Computed values

* monoclinic Zr₂TiRuN₄ (P2₁/m, No. 11), Ti_Zr[0] defect (site 1 of 2), 32-atom cell: r²SCAN near-Fermi-level density of states (DOS, window half-width ≈ 0.4 eV) 0.258 states/eV per atom
* YPd5Al (P4/mmm), Ag substituting for Pd (12-fold site), 1 in 20: HSE near-Fermi-level density of states (DOS, window half-width ≈ 0.4 eV) 0.213 states/eV per atom
* tetragonal ordered BaSr₀.₂₅Ca₀.₇₅Bi (I-42m, No. 121): HSE near-Fermi-level density of states (DOS, window half-width ≈ 0.4 eV) 1.038 states/eV per atom, ω_max(Γ) of the simulation cell 177.7 1/cm, enthalpy of mixing ΔH_mix from the P4/nmm end members BaCaBi and BaSrBi 4.511 meV atom⁻¹
* tetragonal VMo₇ (P4/mmm, No. 123), Cr_V defect, 1 in 4: GGA-PBEsol near-Fermi-level density of states (DOS, window half-width ≈ 0.4 eV) 0.606 states/eV per atom
* monoclinic Ta₂PdS₆ (C2/m, No. 12): MS1 near-Fermi-level density of states (DOS, window half-width ≈ 0.4 eV) 0.092 states/eV per atom
* MnFe5CoNi (Immm): r²SCAN near-Fermi-level density of states (DOS, window half-width ≈ 0.4 eV) 0.674 states/eV per atom, electron spin polarization in an energy window around EF -47.99 %, largest local magnetic moment (spin contribution) 2.987 μB
* orthorhombic ZrAuInSn (Pmmm, No. 47): r2SCAN+SOC near-Fermi-level density of states (DOS, window half-width ≈ 0.4 eV) 0.394 states/eV per atom
* monoclinic TiHf₂TaSe₈ (P2/m, No. 10), vanadium incorporated on the Hf sublattice (site 1 of 2), 1 in 4: r2SCAN+D3(BJ) near-Fermi-level density of states (DOS, window half-width ≈ 0.4 eV) 0.412 states/eV per atom, electron spin polarization in an energy window around EF 29.82 %, net magnetic moment of the simulation cell (spin only) 1.825 μB, largest local magnetic moment (spin contribution) 1.639 μB